Calculations on GeH4 [P212121, No. 19] with r²SCANh yield a calculated band gap of 7.14 eV. With DFT-HSE06, we obtain for InBAsSb [P4/mmm, No. 123] a density of states within about 0.2 eV of the Fermi level of 0.368 states/eV per atom and a mean Fermi velocity of 12.17 10⁵ m/s. With SevenNet-l3i5 (machine-learned potential), we obtain for Sc2NiB4 [Ibam, No. 72] a volume of 12.3 Å³ per atom. Experimentally, Mg2Ge (Fm-3m) has a density of 3.08 g/cm³ (antifluorite) and a = 6.391 Å (fluorite or antifluorite). Calculations on antifluorite Mg2Ge with DFT-r2SCAN yield a density of 3.138 g/cm³, a mean distance to the nearest neighbour of 2.752 Å, a lattice constant a of 6.355 Å and a mean distance from the Ge site to its 8 nearest neighbours of 2.752 Å. Calculations on V3Fe4 [I4/mmm] (-2% biaxial strain in the (001) plane) with DFT-PBEsol (remark: doubtful) yield a lattice constant a of 2.820 Å, a lattice constant c of 19.98 Å, a density of 7.866 g/cm³, a mean distance to the nearest neighbour of 2.425 Å, a shortest distance from Fe to its first shell of neighbours of 2.420 Å and a longest distance from Fe to its first shell of neighbours of 2.957 Å. Calculations on Y2TaMoCSi2 [Cm, No. 8] with DFT-HSE06 yield a calculated band gap of 0.00 eV. With SOGGA, we obtain for AgZn5 [F-43m, No. 216] a bulk modulus of 107 GPa. Calculations on WPd3 [P4/mmm, No. 123] with PBEsol+SOC yield a density of states within about 0.2 eV of the Fermi level of 0.801 states/eV per atom.